LAK run on HfZr4Zn in P4/mmm, biaxial ε∥ = +1.5%, (100) plane finished: density of states within about 0.2 eV of the Fermi energy = 1.162 states/eV per atom
HSE06+D3 run on ScSCl in Pmmn finished: lattice parameter a = 3.681 Å, lattice constant b = 5.089 Å, unit cell dimension c = 7.598 Å, calculated density = 2.625 g/cm3, mean nearest-neighbour (NN) spacing = 2.521 Å
PET-OMat-S (machine-learned potential) run on Cr3Co in Pm-3n finished: E_form = 0.1 eV per atom
rev-vdW-DF2 run on FeI3 in P63/mcm, in the unit cell of RuI3 (remark: doubtful) finished: density of states within about 0.2 eV of the Fermi energy = 0.850 states/eV per atom
r2SCAN meta-GGA run on Fe4CoAl2 in R-3m finished: net magnetic moment μ = 1.4 μ_B/atom
mBJ run on GeS2 in P41212 finished: theoretical minimum vertical band gap = 3.146 eV
DFT-LDA run on Na2CdGeO4 in I-4 finished: hole effective mass (harmonic mean over directions) = 2.774 m0
SOGGA11 run on C4H5N3Se in P-1, in the unit cell of C4H5N3S (remark: doubtful) finished: hole effective mass (harmonic mean over directions) = 3.612 m0
SevenNet-l3i5 (machine-learned potential) run on SrNi2P2 in I4/mmm, +1.2% biaxial strain in the (110) plane finished: strain energy = 1.093 meV per atom, direction-averaged in-plane stress σip (positive for tension) = 0.857 GPa
MACE-MPA-0 (machine-learned potential) run on Co4Cu in R-3m finished: frequency of the lowest Γ-point optical mode (negative values denote imaginary frequencies) = 78.12 1/cm
SevenNet-l3i5 (machine-learned potential) run on InPd6Te in P4/mmm, +2% uniaxial strain parallel to [110] finished: strain energy = 1.830 meV per atom, axial stress under uniaxial loading (tensile positive) = 1.662 GPa
r2SCAN+rVV10 run on Zr3SSe2Te3 in P3m1 finished: calculated density = 5.586 g/cm3, mean nearest-neighbour (NN) spacing = 2.736 Å, lattice parameter a = 3.873 Å, unit cell dimension c = 19.37 Å, mean distance between the zirconium site and the 6 closest atoms = 2.781 Å
r2SCAN meta-GGA run on KNbO3 in Pm-3m, P = 4 GPa (remark: doubtful) finished: hole effective mass (harmonic mean over directions) = 1.448 m0
optB88-vdW run on BaCa2Zn2CdIn in R3m finished: density of states within about 0.2 eV of the Fermi energy = 0.762 states/eV per atom
DD-r2SCANH run on Mg2SnSiN4 in I-42m, P = 3 GPa finished: theoretical band gap = 3.4 eV
r2SCAN meta-GGA run on brownmillerite Sr2In2O5 in Ima2 finished: distance from indium to the furthest atom in its first coordination sphere = 2.266 Å